{"compound": "C₁₆H₃₂CoN₂O₁₆P₄", "space_group": "P1̄", "method": "r2SCAN+rVV10", "C 2p orbital occupancy per atom": 2.9, "mean energy of the filled carbon 2p states measured from the valence band edge [eV]": -5.26, "P 3p orbital occupancy per atom": 1.1, "mean energy of the filled phosphorus 3p states measured from the valence band edge [eV]": -7.32, "O 2p orbital occupancy per atom": 4.9, "mean energy of the filled oxygen 2p states measured from the valence band edge [eV]": -5.17}
{"compound": "CoPt₂Te₆", "space_group": "P3̄1m", "method": "r2SCAN+rVV10", "zz component of the Co electric-field-gradient tensor in its principal axis system [×10²¹ V/m²]": 2.30, "(Vxx − Vyy)/Vzz at the Co site": 0.00, "absolute value of eQV_zz/h at the cobalt nucleus [MHz]": 23.4, "Co NQR frequency ν_NQR (highest line) [MHz]": 5.01, "zz component of the Te electric-field-gradient tensor in its principal axis system [×10²¹ V/m²]": -17.5, "(Vxx − Vyy)/Vzz at the Te site": 0.06}
{"compound": "Ba6Ni5O15", "space_group": "R32", "method": "HSE06", "computed minimum direct band gap [eV]": 2.53}
{"compound": "Sr₃Ta₆Si₄O₂₆", "space_group": "P6̄2m", "method": "r²SCAN", "conduction-band effective mass [m_0]": 1.20}
{"compound": "O3-type NaCrS2", "space_group": "R-3m", "method": "r2SCAN shifted to the HSE06 gap", "static index of refraction (electronic only)": 2.52, "electronic contribution to the dielectric constant": 6.37, "index of refraction n for 589 nm light": 2.75, "optical birefringence (λ → ∞)": 0.255, "birefringence at 589 nm": 0.340, "absorption threshold for vertical transitions at α = 1 μm⁻¹ [eV]": 2.85}
{"compound": "Mg₂Ir₃Ge₂", "space_group": "R3̄m", "method": "r²SCAN", "shortest Ir–Ge bond length [Å]": 2.48, "shortest Mg–Ir bond length [Å]": 2.74}
{"compound": "SrIrO₃", "space_group": "P6₃/mmc", "method": "r²SCAN", "volume [Å^3/atom]": 13.4}
{"compound": "ScNiRhIr", "space_group": "Pmmm", "method": "r²SCAN", "volume [Å^3/atom]": 14.1}
{"compound": "LiInI₄ (lithium tetraiodoindate)", "space_group": "P2₁/c", "method": "r2SCAN + spin-orbit coupling", "spin splitting ΔEVB [meV]": 0.00, "valence-band spin-splitting constant [eV Å]": 0.00, "conduction-band spin splitting Δc [meV]": 0.00, "spin-splitting parameter α of the conduction band [eV Å]": 0.00}
{"compound": "ZnSc₂F₈", "space_group": "C2/m", "method": "r²SCAN", "band gap pressure coefficient [meV/GPa]": -39.0, "computed derivative of the band gap with respect to ln V [eV]": 2.91, "computed slope of the minimum direct gap vs. ln(V/V0) [eV]": 1.87, "B [GPa]": 74.6}
{"compound": "Sn₃Bi₂", "space_group": "Immm", "method": "r2SCAN+rVV10", "DOS(EF) [per eV per atom]": 0.49}
{"compound": "V₆NiAu", "space_group": "Pm3̄", "method": "r²SCAN", "small-sphere absorption in water over the 400–700 nm range [μm²/μm³]": 11, "small-sphere absorption in water over the 700–1350 nm range [μm²/μm³]": 2.8}